[PBEsol] iron dichloride, 2D form, on the lattice of FeBr2: net magnetization = 1.33 μ_B/atom
[PBE+U] Bi1 Mn4 O14 Y3 (R-3m): net magnetization = 0.55 μ_B/atom
[PBE+U] K2Mn2O3 (P21/c): net magnetization = 0.00 μ_B/atom
[PBEsol] C2 Fe1 Mn1 O6 (R-3): net magnetization = 0.10 μ_B/atom
[PBEsol] Co10 Ni1 Pd5 (Pm), +2% uniaxial strain along [001], other dimensions held: net magnetization = 1.28 μ_B/atom
[PBE] Cr1 F6 Sn1 (R-3): net magnetization = 0.46 μ_B/atom
[PBE] Fe1 Ni6 Pt1 (P4/mmm): net magnetization = 0.87 μ_B/atom
[PBE] iron monosilicide (Fm-3m) (remark: not the ground state): net magnetization = 0.60 μ_B/atom [observed: FeSi (phase not stated): saturation moment per atom 0.1 μB (5 K, disordered alloy, per Fe atom, magnetisation measurements)]
[PBE] VNbO4 (Cmmm), -4.5% uniaxial strain along [100], other dimensions held: net magnetization = 0.30 μ_B/atom
[PBE+U] Gd4 N2 Se3 (Pnnm): net magnetization = 0.00 μ_B/atom
[rSCAN] VSnSe4 (P-3m1), spins ferromagnetic: net magnetization = 0.18 μ_B/atom
[PBE+U] C2 Eu1 Mn2 (Fddd): net magnetization = 1.03 μ_B/atom
[r2SCAN] Al2 Fe2 O6 Sr1 (I4cm): net magnetization = 0.00 μ_B/atom
[r2SCAN+rVV10] Mo1 S3 Se1 V1 (P3m1): net magnetization = 0.16 μ_B/atom
[PBEsol] lithium iron(III) diphosphate (P2_1), +1.5% biaxial strain in the (001) plane: net magnetization = 0.45 μ_B/atom
[PBEsol] Co1 Fe2 Ni1 (P4/mmm): net magnetization = 1.94 μ_B/atom